Simulation summary

When the (100) surface of GdPdSb2 [P4/nmm] (8.8 Å film) is calculated with DFT (r2SCAN), the mean density of states in a window of roughly ±0.2 eV centred on EF is 0.615 states/eV per atom, the spin polarization P close to the Fermi level is 6.42 % and the largest on-site spin moment is 6.849 μB.